Calculated properties

PBEsol run on Li2H2SeO5 in P21, No. 4, -1.6% uniaxial strain along [001] finished: energy relative to the unstrained structure = 0.465 meV/atom, uniaxial stress (+ tensile, − compressive) = -0.600 GPa
r2SCAN run on Sn4ZnMgO10 in Amm2, No. 38 finished: computed band-gap energy = 2.06 eV
r2SCAN run on Si2GeO6 in C222, +2% biaxial strain in the (010) plane, other dimensions held finished: CBM effective mass = 0.53 mₑ
PBE run on ordered Ba0.5Sr0.5Al4 in Cmmm, No. 65 finished: ΔH_f = -0.24 eV per atom
PBE run on Co3Pt2Pd in P4/mmm finished: N(E) within ~0.2 eV of E_F = 1.098 states/eV per atom, DOS spin polarization near E_F = -68.05 %, max. atomic spin moment m_s = 1.899 μ_B
PBEsol run on Sn2Ge5Se7 in C2/m, No. 12, -3% uniaxial strain along [001], other dimensions held finished: energy relative to the unstrained structure = 5.913 meV/atom, uniaxial stress (+ tensile, − compressive) = -2.716 GPa
PBE run on Ti2SrBaSe6 in P4/mmm, No. 123, at 2 GPa finished: volume per atom = 25.0 Å3/atom
PBE run on silicon in Pm-3m, No. 221, at 2.5 GPa finished: N(E) within ~0.2 eV of E_F = 0.423 states/eV per atom, mean Fermi velocity ⟨v_F⟩ = 13.14 10⁵ m/s